Simulation summary

gas-phase ion-pair dissociation e⁻ + C5F12 → CF3CF2CFCF2CF3⁺ (rearranged) + F⁻ + e⁻, parent molecule: perfluoropentane
functional: B2GP-PLYP-D3(BJ)//ωB97X-D3(BJ)
remark: not checked against measurements
0 K thermochemical threshold energy: 10.74 eV

gas-phase dissociative ionization e⁻ + Fe(CO)4(NCMe) → Fe(CO)4 + MeCN⁺ + 2 e⁻, NCMe: acetonitrile
functional: B2GP-PLYP-D3(BJ)//ωB97X-D3(BJ)
remark: not checked against measurements; the double hybrid and the other functionals disagree; a ground state's spin is unsure; spin-contaminated
0 K thermochemical threshold energy: 14.47 eV

the gas-phase dissociative electron attachment e⁻ + Rh(C5Me5)(cod) → Rh(cod)⁻ + C5Me5, cod: 1,5-cyclooctadiene
functional: B2GP-PLYP-D3(BJ)//ωB97X-D3(BJ)
remark: not checked against measurements; a ground state's spin is unsure
0 K thermochemical threshold energy: 4.16 eV

gas-phase dissociative ionization e⁻ + Ga(vinyl)2 → Ga(vinyl) + C2H3⁺ + 2 e⁻
functional: B2GP-PLYP-D3(BJ)//ωB97X-D3(BJ)
remark: not checked against measurements
0 K thermochemical threshold energy: 10.37 eV